{"compound": "melt-quenched amorphous InGaZnO4 (quench rate 270 K/ps)", "system": "Ga atom (bonded to 4 O; 3.14 Å from the defect) at interstitial H (charge -1; as H on metal; nearest metals In at 1.8 Å, In at 2.8 Å, Zn at 3.1 Å, Ga at 3.1 Å and Zn at 3.3 Å)", "method": "HSE06 on r²SCAN geometries", "remark": "such values missed their lab check; a learned potential made the glass; usually not the lowest form at this charge", "NQCC C_Q for Ga-71 [MHz]": -15.8}